DFT results

HSE06 run on tetragonal KAlTe2 (P4_2/m, no. 84), +3% biaxial strain parallel to (001) finished: electron band mass = 0.75 m₀
r2SCAN+D3(BJ) run on monoclinic C8H4N2O2 (P2_1/c, no. 14) finished: electron band mass = 2.90 m₀
OFR2 run on orthorhombic ZnV2O6 (Amm2, no. 38) finished: electron band mass = 1.65 m₀
r2SCAN+rVV10 run on trigonal HfZr3S6Se2 (P3m1, no. 156) finished: electron band mass = 0.74 m₀
rVV10 run on monoclinic C8H7PO2 (P2_1, no. 4) (remark: doubtful) finished: electron band mass = 4.27 m₀
HSE06 run on GeSi5 (P2/c), +3% biaxial strain in the (001) plane finished: electron band mass = 0.27 m₀
r2SCAN run on trigonal AgScS2 (P3m1, no. 156) finished: electron band mass = 0.93 m₀
r2SCAN run on Al3Ga3S6TeSe2 (Cm), +1% biaxial strain in the (001) plane (remark: doubtful) finished: electron band mass = 0.29 m₀
r2SCAN+D3(BJ) run on triclinic C10H34N4Na2O22P4 (P-1, no. 2) (remark: doubtful) finished: electron band mass = 5.15 m₀
r2SCAN run on high-pressure clinoenstatite (MgSiO3), -1% biaxial strain parallel to (100) finished: electron band mass = 0.42 m₀
r2SCAN run on Pb3Cd2S2Te3 (Cm) finished: electron band mass = 0.19 m₀
MGGAC run on ZnAl2O4 spinel, +4.5% shear deformation between [001] and [110] finished: electron band mass = 0.38 m₀
WC run on monoclinic SrZrSbPO8 (Cm, no. 8) finished: electron band mass = 0.87 m₀
rMS-RPBEl run on monoclinic GeH3F (P2_1/c, no. 14) finished: electron band mass = 0.63 m₀
LDA run on monoclinic Ag4SiGeS6 (Cm, no. 8), under 2 GPa pressure finished: electron band mass = 0.21 m₀
PBEsol run on scheelite-type LuVO4, under biaxial strain of -3.6% in the (110) plane, other dimensions fixed finished: electron band mass = 2.23 m₀